{"formula": "HZO (HfZrO4)", "sg": "Pc", "case": "pair made of an oxygen-site vacancy and a substitutional tungsten impurity at the hafnium site, polar orthorhombic phase, Hf and Zr in alternate (001) planes, charge +1, spin 1/2, on the O site with 2 Hf and 2 Zr at a mean 2.19 Å, about C1 symmetry, nucleus: Zr with 6 O at 2.03 to 2.34 Å, 3.35 Å from the atom with the most spin", "xc": "DFT-HSE06", "remark": "hardly checked against measurements for such a metal; the isotropic part lacks core polarization", "anisotropic component (A∥ − A_iso)/2 of the ⁹¹Zr hyperfine tensor [MHz]": 1.30}
{"formula": "silicon-rich amorphous SiN:H network in which H makes up 13% of the atoms (Si52N56H16 cell)", "case": "reaction Si-Si + NH3 → Si-NH2 + H-Si of one molecule with one Si-Si bond, reaction at the bond whose TS lies lowest of those examined", "xc": "r2SCAN+rVV10", "remark": "barely checked against measurements; the glass is a bond-switching model; probably about 0.2 eV too low, to judge by coupled cluster on molecules; a higher saddle may lie on the way", "reaction barrier measured from the molecule's most stable state beside the bond [eV]": 1.07}
{"formula": "hexagonal silicon carbide (SiC)", "sg": "P63mc", "case": "6H polytype, [0001] uniaxial tension, all other stress components zero", "xc": "DFT-r2SCAN", "remark": "this method missed its lab check", "ideal tensile strength σ_ideal at the first Cauchy stress maximum [GPa]": 48.4, "ratio of theoretical strength to Young's modulus (σth/E)": 0.085}
{"formula": "H-decorated V_O near the interface of Hf0.5Zr0.5O2/SiO2/Si(001)", "case": "0.1 Å into a-Hf0.5Zr0.5O2 from interface 2 (first SiO2-Hf0.5Zr0.5O2 interface)", "xc": "TASK", "remark": "one site in one model; one charge is only metastable; the passivant doesn't stay bonded at the defect; includes a wider rearrangement of the stack; its depth differs with its charge; the same calculation in HSE06 missed its lab check", "thermodynamic transition level ε(+1/0) relative to the Si valence band maximum [eV]": 1.21, "thermodynamic transition level ε(+1/-1) relative to the Si valence band maximum [eV]": 1.05}
{"formula": "bilayer of a-Al2O3 on top of a-InGaZnO4", "case": "O atom (bonded to 1 H at 0.96 Å, 1 Zn at 2.20 Å and 1 In at 2.21 Å; bonded to the added H; 4.7 Å into the amorphous InGaZnO4 from the interface) at a Ga vacancy with added 2 H (charge -1; 2.3 Å into the amorphous InGaZnO4 from the interface) in a stack", "xc": "r2SCAN ΔSCF on HSE06 geometries", "remark": "atoms' shifts narrowly missed their lab check; one small model of the interface; includes a wider rearrangement of the stack; an unsure alignment; the passivant doesn't stay bonded at the defect", "ΔEB(O 1s) relative to the same atom in the defect-free system [eV]": 1.74}
{"formula": "a-SiO2 with 4.1 surface OH sites per nm²", "case": "band of the antisymmetric Si-C stretch of CH3 bonded to Si (mixed with the skeletal bend at Si bonded to two C, Cl and O; one mode per cell) at the reacting site after the step O-H* + SiMe3Cl → O-SiMe2Cl* + CH4, supercell cross-section 1.5 nm²", "xc": "DFT-PBEsol", "remark": "such values missed their lab check in r2SCAN+rVV10; one small patch, and a learned potential made the glass; the product may have lower forms", "harmonic vibrational frequency [cm⁻¹]": 798}
{"formula": "vacuum-separated HfO2 (101) slab containing 6 cation planes and constructed from the tetragonal structure (space group P42/nmc)", "case": "indexed on a 3.6 × 3.6 × 5.2 Å cell, with 2 H2O taken up on each face, doped with 1 Al for Hf and 1 interstitial H per 45 Å² cell, dopants in the outermost cation layer at the face with the lower vacuum level before doping", "xc": "r2SCAN on r2SCAN+rVV10 geometries", "remark": "not checked against measurements; the doped film is only metastable", "energy of solution of aluminum from corundum and H2O, forming monoclinic HfO2 [eV per Al]": -0.630}
{"formula": "a-In–Ga–Zn–O with cation ratio In:Ga:Zn = 1:4:1", "case": "Ga atom (bonded to 5 O at 1.89 to 2.08 Å), quenched sample no. 6, free of defects", "xc": "r2SCAN with semicore states", "remark": "such values missed their lab check; a learned potential made the glass; the sign means little, as η is near 1", "⁷¹Ga C_Q [MHz]": -11.1}
{"formula": "amorphous indium gallium oxide with an atomic In:Ga ratio of 1:5", "case": "O atom (bonded to 3 Ga; 2.90 Å from the defect) at an O vacancy (charge +2; the missing O was bonded to 1 In and 2 Ga; nearest metals Ga at 2.5 Å, In at 2.7 Å, In at 3.4 Å, Ga at 3.6 Å and Ga at 3.7 Å)", "xc": "LAK on r2SCAN geometries", "remark": "such values missed their lab check; a learned potential made the glass; includes a lasting rearrangement of the glass", "C_Q(¹⁷O) [MHz]": 4.13}
{"formula": "4H-SiC (P63mc) with S on 2.78% of the C sites (1.3×10²¹ cm⁻³)", "case": "periodic array of neutral dopants, site beside 4 Si (hexagonal), at the undoped r2SCAN lattice, site symmetry m, no spin-orbit coupling", "xc": "LAK on r2SCAN geometries", "remark": "not checked against measurements", "calculated undoped host band gap [eV]": 3.008}
{"formula": "pristine m-ZrO2(-111) surface", "case": "band of the Mo-O stretch of O bonded to Mo and Zr (the lower in wavenumber of 2 such; one mode per cell) at the reacting site after the step MoO2Cl2 → MoO2Cl* + Cl*, supercell cross-section 1.3 nm²", "xc": "r2SCAN+rVV10", "remark": "not checked against measurements; the product may have lower forms", "IR band intensity per simulation cell (electric field along the surface normal) [km/mol]": 21}
{"formula": "F⁻-induced Si–N bond scission in Si(NH2)3-NH2 (a cluster representing silicon nitride) in water", "case": "associative attack at 1 molar etchant, with 3 more water molecules included explicitly", "xc": "ωB97M-V/SMD//B3LYP-D4", "remark": "this method missed its lab check", "Int3 adduct free energy vs. free reactants (25 °C) [kJ/mol]": 39.2}
{"formula": "reactant complex of the gas-phase abstraction Rh(MeCp)(chd) + Br → Rh(cyclo[CH2CHCHCHCHCH])(MeCp) + HBr", "case": "doublet; chd: 1,3-cyclohexadiene", "xc": "r2SCAN-D4//ωB97X-D3(BJ)", "remark": "not checked against measurements", "H(298 K) − ΣH(free reactants, 298 K) [kJ/mol]": -142.9}
{"formula": "Mg", "sg": "P63/mmc", "case": "cleavage on the (10-11) plane, cut between atomic planes 2.02 Å apart", "xc": "DFT-r2SCAN", "normal traction Tn at rigid opening δ = 1.05 Å [GPa]": 7.63, "normal traction Tn at rigid opening δ = 1.4 Å [GPa]": 5.77, "normal traction Tn at rigid opening δ = 1.9 Å [GPa]": 3.40, "normal traction Tn at rigid opening δ = 2.6 Å [GPa]": 1.52, "normal traction Tn at rigid opening δ = 3.6 Å [GPa]": 0.50}
{"formula": "Si-site Al substitution at the coincidence interface joining tetragonal MoSi2(110) to O-terminated α-quartz-type SiO2(0001)", "case": "solute occupying the most open Si site, one per 1.59 nm², surface cells matched 9:7, rotated by 19°, SiO2 strained 4.4% and 4%", "xc": "DFT-r2SCAN", "remark": "not checked against measurements; an idealized interface, with no sites tried inside the SiO2; the partner has distorted", "segregation energy from substitutional solution in the MoSi2 bulk (negative when the solute is bound) [eV]": 0.14}
{"formula": "the reaction Rh(acac)(cod)* → Rh(acac)* + cod* on Rh(111) precovered with 7.6 O per nm²", "case": "1.57 nm² cell, acac: acetylacetonate, cod: 1,5-cyclooctadiene", "xc": "harmonic transition-state theory on r2SCAN+rVV10//rev-vdW-DF2", "remark": "the same calculation in rev-vdW-DF2 missed its lab check on clean surfaces' barriers; the layer has a lower arrangement that the search missed; the layer rearranges into a higher form than its reference, and a lower one may exist; the search may have missed a lower arrangement of the layer; only an estimate, as no saddle converged; the slab's lower magnetic state isn't used; may be too fast, as any rise to the separated fragments isn't counted", "log10 of the reactive sticking coefficient at 300 °C, neglecting site blocking by the layer": -0.1}